{"compound": "Bi3O2S4Sb", "space_group": "#8", "system": "under an applied pressure of 1.5 GPa", "method": "LDA", "hole effective mass (harmonic mean over directions) [m_0]": 2.046}
{"compound": "AsCdK4P", "space_group": "#160", "system": "lattice fixed to that of K4ZnAsP", "method": "SCAN", "hole effective mass (harmonic mean over directions) [m_0]": 1.934}